We ran DFT (r2SCAN) on the Nb-Ru-Zn compound Nb6RuZn [I4/mmm] and found that its plasma frequency is 4.32 eV, its rms Fermi velocity is 4.19 ×10⁵ m/s, its resistivity times mean free path is 11.8 ×10⁻¹⁶ Ω m², its lowest plasma frequency is 2.89 eV, its highest plasma frequency is 4.88 eV and its resistivity times mean free path along best axis is 9.21 ×10⁻¹⁶ Ω m².

When Sc2PtB6 (scandium platinum boride) [Pbam] is calculated with DFT (r2SCAN), the states at the Fermi level per eV per atom of its element (Sc 3d) is 0.40, the states at the Fermi level per eV per atom of its element (Pt 5d) is 0.52 and the states at the Fermi level per eV per atom of its element (B 2p) is 0.15.

When Y2IrPd3In2 [P3m1] is calculated with DFT (r2SCAN), the elastic constant (C11) is 177 GPa, the elastic constant (C12) is 103 GPa, the elastic constant (C13) is 84.8 GPa, the elastic constant (C33) is 155 GPa, the elastic constant (C44) is 35.8 GPa and the elastic constant (C14) is -0.6 GPa.

When the Ag-Au-Sn compound Ag6AuSn [Pmm2] is calculated with DFT (r2SCAN), the bulk modulus is 101 GPa.

We ran r2SCAN+rVV10 on CH4LiO3P [P21/c] and found that its elastic constant (C46) is -1.3 GPa.

When Li6Ho(BO3)3 [P21/c] is calculated with DFT (r2SCAN), the nearest neighbours (B–O) is 1.35 Å, the nearest neighbours (Li–O) is 1.84 Å and the nearest neighbours (Ho–O) is 2.27 Å.

When Bi17W3O34 [P1] is calculated with r2SCAN+U, the electrons per atom (filled shells, Bi 6s) is 1.7, the band centre from the valence band top (filled shells, Bi 6s) is -9.20 eV, the electrons per atom (filled shells, Bi 6p) is 1.4, the band centre from the valence band top (filled shells, Bi 6p) is -4.52 eV, the electrons per atom (filled shells, W 5d) is 3.1 and the band centre from the valence band top (filled shells, W 5d) is -5.24 eV.

We ran DFT (r2SCAN) on the Y-Ir-Ag compound Y6IrAg5 [Cmmm] and found that its interband ε2 (0.5 eV) is 73, its interband ε2 (0.75 eV) is 41, its interband ε2 (1 eV) is 20, its interband ε2 (1.25 eV) is 12, its interband ε2 (1.5 eV) is 8.8 and its interband ε2 (2 eV) is 8.1.

When the Ba-Au-Ga compound Ba3Au4Ga4 [Immm] is calculated with DFT (r2SCAN), the calculated band gap with spin-orbit coupling is 0.00 eV.

We ran DFT (r2SCAN) on the 119Sn Mössbauer resonance in Sc3Cu4Sn2Si2 (scandium copper tin silicide) [Immm] and found that its isomer shift against CaSnO3 or SnO2 (Sn) is 1.79 mm/s, its quadrupole splitting (Sn) is -0.89 mm/s, its field gradient Vzz (Sn) is 10.2 ×10²¹ V/m² and its field gradient's asymmetry (Sn) is 0.56.

When Y3Bi2Te [Immm] is calculated with r2SCAN+rVV10, the reflectance (450 nm) is 38 %, the reflectance (550 nm) is 37 %, the reflectance (633 nm) is 35 % and the reflectance (650 nm) is 34 %.

When the V-Ir-Cu compound V2Ir9Cu [P4/mmm] is calculated with DFT (r2SCAN), the formation energy is -0.32 eV/atom.

When Fe2RhO (iron rhodium oxide) [P3m1] is calculated with DFT (r2SCAN), the mean Bader charge (Fe) is 0.90 e, the mean Bader charge (Rh) is -0.58 e and the mean Bader charge (O) is -1.22 e.

We ran DFT (r2SCAN) on ScCuSi (scandium copper silicide) [Pnma] and found that its permittivity at 633 nm (ε1) is 3.6 and its permittivity at 633 nm (ε2) is 20.

We ran r2SCAN+rVV10 on Na2LiGaI4 (sodium lithium gallium iodide) [P2/m] and found that its mean Bader charge (Na) is 0.86 e, its mean Bader charge (Li) is 0.92 e, its mean Bader charge (Ga) is 0.55 e and its mean Bader charge (I) is -0.80 e.

We ran r2SCAN shifted to the HSE06 gap on PdRuF6 (palladium ruthenium fluoride) [P-31c] and found that its calculated onset above band gap is 0.07 eV, its onset of direct absorption at 10 per μm is 2.41 eV, its direct absorption at 589 nm is 0.00 per μm and its efficiency of an ideal solar cell 0.5 μm thick by direct absorption is 14.7 %.